Zr2HfC (No. 65)
functional: MACE-MPA-0 (machine-learned potential)
lowest optical phonon at the zone centre (negative if imaginary): 77.28 cm⁻¹

Al3NAs2 (I-4m2)
functional: PET-OMat-S (machine-learned potential)
energy of formation: -0.51 eV per atom

In3BP4 (No. 115)
functional: DFT (PBEsol)
remark: without LO-TO splitting
top optical phonon: 586 cm⁻¹

Ga2ZnSiAs4 (No. 121), under biaxial strain of +2% in the (100) plane
functional: PET-OMAD-S (machine-learned potential)
remark: without LO-TO splitting
top optical phonon: 365 cm⁻¹

Ga2AlN2As (Imm2)
functional: SevenNet-0 (machine-learned potential)
volume: 14.8 Å³ per atom

AlGd3C (No. 221), under biaxial strain of -3.6% in the (001) plane
functional: DFT (PBEsol)
net moment: 4.24 μB per atom

InZrY2O (No. 123)
functional: HSEsol+SOC
density of states within about 0.2 eV of the Fermi level: 0.564 states/eV per atom

Al3PdHf2 (No. 166), fixed Hf2NiAl3 cell
functional: DFT-LDA
density of states within about 0.2 eV of the Fermi level: 0.904 states/eV per atom

InSbSSe2 (No. 156)
functional: rVV10
lowest optical phonon at the zone centre (negative if imaginary): 35.91 cm⁻¹

Na2KH2F (No. 38)
functional: PET-MAD-S 1.6 (machine-learned potential)
volume: 16.0 Å³ per atom

BeMg3Te4 (Cm)
functional: DFT (PBEsol)
volume: 30.2 Å³ per atom

Zn5HgS3Se3 (No. 156)
functional: Stillinger-Weber (force field)
bulk modulus: 76 GPa

Sc4In3N7 (R3m), -4.5% uniaxial strain along [0001], other dimensions held
functional: DFT (PBEsol)
calculated smallest direct gap: 1.472 eV

ZnBaTe2O7 (No. 40)
functional: DD-r2SCANH
calculated smallest direct gap: 4.772 eV

D022 zirconium trialuminide
functional: PET-OMat-S (machine-learned potential)
remark: without LO-TO splitting
top optical phonon: 329 cm⁻¹

Cu4HfSc (No. 123)
functional: DFT (PBEsol)
energy of formation: -0.20 eV per atom

Ga2NP (P3m1), +1.2% biaxial strain in the (10-10) plane
functional: r2SCAN meta-GGA
energy relative to the unstrained cell: 3.354 meV/atom
mean in-plane stress, positive in tension: 2.850 GPa

CuCaTeF (No. 129), under biaxial strain of -0.75% in the (001) plane
functional: r2SCAN meta-GGA
energy relative to the unstrained cell: 0.663 meV/atom
mean in-plane stress, positive in tension: -0.768 GPa

anatase (titania), under +1.5% shear between [100] and [001]
functional: r2SCAN meta-GGA
mean distance to the nearest neighbour: 1.932 Å
shortest distance from Ti to its first shell of neighbours: 1.931 Å
longest distance from Ti to its first shell of neighbours: 1.987 Å

Zn2HgCdTe4 (No. 38)
functional: HSE06 hybrid DFT
calculated band gap: 1.21 eV

ordered Si0.125Ge0.875 (No. 115), uniaxial strain ε = -1% along [110]
functional: DFT (PBEsol)
lowest optical phonon at the zone centre (negative if imaginary): 66.75 cm⁻¹

InHgRbBr6 (No. 149)
functional: PET-OMat-S+D3(BJ) (machine-learned potential)
lowest optical phonon at the zone centre (negative if imaginary): 18.91 cm⁻¹

Zn2PbCs2Se4 (No. 12)
functional: r2SCAN meta-GGA
remark: without LO-TO splitting
top optical phonon: 231 cm⁻¹

PbCaSr2Te4 (No. 10)
functional: PET-OMat-S (machine-learned potential)
energy of formation: -1.38 eV per atom

AgBaNaGeSe4 (No. 82)
functional: r2SCAN meta-GGA
remark: doubtful
mean electron mass: 0.63 electron masses

SnCdAgNaS4 (No. 82), fixed NaAgZnSnS4 cell
functional: DFT (PBEsol)
remark: doubtful
static permittivity: 9.2

InGa4AlSb6 (P3m1)
functional: r2SCAN meta-GGA
energy of formation: -0.23 eV per atom

HfNbTa2Ge2 (Cmcm), at 5 GPa
functional: DFT (PBEsol)
volume: 17.0 Å³ per atom

MgNa2C2O6 (No. 166)
functional: WC
remark: doubtful: it includes the strain energy of another functional's geometry
energy of formation: -1.92 eV per atom

Pb2CaCl6 (No. 12)
functional: r2SCAN+rVV10
mean distance from Cl to its nearest neighbour: 2.771 Å

CdZnSi2SbP3 (P1), at 8 GPa
functional: r2SCAN meta-GGA
volume: 20.2 Å³ per atom

ZrSc2Ba3S9 (No. 164)
functional: MACE-MPA-0 (machine-learned potential)
volume: 25.6 Å³ per atom